1. SnMg2GeP4 (space group I-4, #82), (001)-oriented surface: r2SCAN+rVV10 (remark: may be polar) surface formation energy 1.04 J m-2
2. NaB3H8 (sodium octahydridotriborate) (space group Pmn21, #31), (011)-oriented surface: r2SCAN+rVV10 surface formation energy 0.19 J m-2
3. MgLiAsO4 (space group Pnma, #62), (010)-oriented surface: r2SCAN+U (remark: may be polar) surface formation energy 1.30 J m-2
4. TcFe6Si (space group Cmmm), (011) surface: r²SCAN surface formation energy 2.36 J m-2
5. RbCa2Nb3O10 (space group P4/mmm), (001) surface: r²SCAN (remark: may be polar) surface formation energy 1.18 J m-2
6. BaSn3 (space group P63/mmc), (30-31) surface: r²SCAN surface formation energy 0.42 J m-2
7. YTe2 (space group P4/nmm), (112) surface: r2SCAN+rVV10 surface formation energy 0.54 J m-2
8. Mg2MnPd6 (space group Pnma), (100) surface: r²SCAN surface formation energy 1.58 J m-2
9. Sr3SiO5 (space group I4/mcm), (301) surface: r²SCAN (remark: may be polar) surface formation energy 1.17 J m-2
10. SnGeTe2 (space group Pm, #6), (111)-oriented surface: r2SCAN+rVV10 surface formation energy 0.37 J m-2
11. double perovskite MoZnBa2O6, (331)-oriented surface: r2SCAN+rVV10 (remark: may be polar) surface formation energy 1.27 J m-2
12. SnGa4Sb2Se (space group I-4, #82), (211)-oriented surface: r2SCAN+rVV10 surface formation energy 0.68 J m-2
13. Ni3Y2Si5 (space group Ibam, #72), (021)-oriented surface, non-spin-polarized: r²SCAN surface formation energy 1.54 J m-2
14. Pd7Cu (space group Fm-3m), (110) surface: r²SCAN surface formation energy 1.80 J m-2
15. CuCd2InS4 (space group Cm), (001) surface: r²SCAN surface formation energy 0.39 J m-2
16. Rh2CeSi (space group Cmcm, #63), (150)-oriented surface: r²SCAN surface formation energy 1.50 J m-2